DFT (r2SCAN) run on Fe3Co9Si3B (space group I4mm) finished: total magnetic moment per atom = 1.26 Bohr magnetons per atom
DFT (r2SCAN) run on Heusler ScNi2Sn (space group Fm-3m) finished: total magnetic moment per atom = 0.00 Bohr magnetons per atom
r²SCAN+rVV10 run on MgHg3Se4 (space group P-43m) finished: total magnetic moment per atom = 0.00 Bohr magnetons per atom
DFT (r2SCAN) run on CaAgCdO3 (space group P-1) finished: total magnetic moment per atom = 0.00 Bohr magnetons per atom
DFT (r2SCAN) run on Ca4MnGe (space group P4/nmm) finished: total magnetic moment per atom = 0.00 Bohr magnetons per atom
DFT-PBEsol run on Be3AlTi4N7 (space group P3m1) finished: total magnetic moment per atom = 0.00 Bohr magnetons per atom
r²SCAN+D4 run on Al4O3(AsO4)2 (space group R32) finished: total magnetic moment per atom = 0.00 Bohr magnetons per atom
r²SCAN+rVV10 run on V6GaAs (space group F4_132) finished: total magnetic moment per atom = 0.00 Bohr magnetons per atom